First-principles data

* Sn3GeSi9C (Cm): r²SCAN formation energy from the elements 0.22 eV per atom
* ordered Mg0.25Hg0.25Zn0.5Se (I-42m): GLLB-SC theoretical bandgap 1.96 eV
* HfMoN6Nb4 (R3), W_Hf defect, 1-in-4 replacement: r2SCAN+SOC (remark: doubtful: it includes the strain energy of another functional's geometry) ΔE_sub 3.67 eV
* InY2Zn (Fm-3m): GGA-PBEsol volume per atom 23.8 A^3/atom
* Hf2PtSe3Te3 (Cm), sheet, N = 2 layers: r2SCAN+D3(BJ) cleaving energy 0.37 J/m²
* Ni3Al2ZnGa (C2/m): MACE-MPA-0 (machine-learned potential) formation energy from the elements -0.41 eV per atom
* CoMn3Si2V2 (R3m), neutral antisite vanadium on the Co sublattice, 32-site supercell, all Δμ = 0 relative to the elemental phases: PET-OMat-S (machine-learned potential) defect formation energy 0.79 eV
* ordered Zr0.125Ti0.875N (Cmmm), neutral V_N defect (site 2 of 3), 32-site supercell, all Δμ = 0 relative to the elemental phases: N12 (remark: doubtful: it includes the strain energy of another functional's geometry) defect formation energy 2.31 eV
* ordered InP0.5As0.5 (P-6m2), (11-20)-oriented surface, 9.7 Å thick film: r2SCAN+rVV10 (remark: doubtful) density of states within about 0.2 eV of the Fermi energy 0.351 states/eV per atom
* AlC2N2Nb3 (P3m1), neutral Al_Nb defect (next to 1 C and 3 N), 32-site supercell: HSE12 density of states within about 0.4 eV of the Fermi energy 0.193 states/eV per atom
* ScBi4SbTe9 (Cm), sheet, 1 layer: rVV10 (remark: doubtful) electron affinity (EA) 4.57 eV
* CuIn2LiS4 (I-4), Zn_Cu defect, 1-in-4 replacement: optB88-vdW theoretical largest energy gap near the Fermi level 0.875 eV, theoretical energy separation between the highest filled and lowest empty states 0.000 eV